crystal	functional	remark	thermochemical threshold energy at 0 K [eV]
the gas-phase dissociative ionization e⁻ + LaF2 → LaF + F⁺ + 2 e⁻	CCSD(T)//ωB97X-D3(BJ)	not checked against measurements	23.88
ionizing collision of an electron with a free MoH molecule yielding Mo + H⁺ + 2e	B2GP-PLYP-D3(BJ)//ωB97X-D3(BJ)	not checked against measurements	15.89